First-principles data

We ran rev-vdW-DF2//r²SCAN+rVV10 on the reaction Br* + H* → HBr(g) (recombinative desorption) at neighbouring atoms of two dimers in one row (Ge-Br and Ge-H) on otherwise clean Ge(001)-2×1 (2.56 nm² cell) (remark: not checked against measurements) and found that its reaction energy (to the separated products) is 1.64 eV.

We ran rev-vdW-DF2 on the reaction NiCl<sub>2</sub>* + Si* → NiCl* + SiCl* on Ni-terminated δ-Ni<sub>2</sub>Si(100) (axes b < a < c) (remark: this method puts whole depositions too far uphill; the surface itself rearranges) and found that its reaction energy (each species adsorbed separately) is 0.03 eV.

We ran RPBE//rev-vdW-DF2 on SiH<sub>2</sub>OH* → SiH<sub>2</sub>* + OH* on Ru(10-11) (remark: not checked against measurements) and found that its reaction energy (each species adsorbed separately) is 0.67 eV.

When the etch step *NbF2 + *F → NbF3(g) (the Nb is an adatom, and takes F from the terrace) on Nb(110) + 7.3 F nm⁻² (terrace) (simulation cell with a 1.23 nm² cross-section parallel to the surface) is calculated with rev-vdW-DF2//r²SCAN+rVV10 (remark: not checked against measurements), the reaction energy (to the adsorbed products, before desorption) is 0.62 eV.